Computed values

Calculations on a neutral Sc-on-La antisite defect (ScLa) in LaScAl2O6 (Imm2) (40 atoms per supercell, pure elements as reference) with PET-OMat-S+D3(BJ) (machine-learned potential) yield an E_f of 0.84 eV.
Calculations on a neutral vacancy on the Ga sublattice (VGa) in ordered In0.75Ga0.25As0.5Sb0.5 (R3m) (32 atoms per supercell, pure elements as reference) with MACE-MPA-0 (machine-learned potential) yield an E_f of 1.44 eV.